Simulation summary

1. CaFe2O4-type SrY2O4: DD-RSH-CAM with spin-orbit coupling theoretical DD-RSH-CAM direct–fundamental gap difference Eg,dir − Eg 0.00 eV
2. Mg2Mn3AlS8 in C2/m: r2SCAN mean atomic volume 19.2 Å3/atom